Calculated properties

According to PBE0-D3(BJ)//ωB97X-D3(BJ), the reaction Ti(SH)2(g) + e⁻ → Ti(SH)⁺(g) + SH(g) + 2e⁻ (remark: not checked against measurements) has a minimum energy thermochemically required for the reaction at 0 K of 10.40 eV.